First-principles data

Q: What does r2SCAN give for Cs4Rb2OTe2 (C2/m)?
A: The mean Cs NN distance is 2.831 angstrom and the mean Rb NN distance is 2.806 angstrom.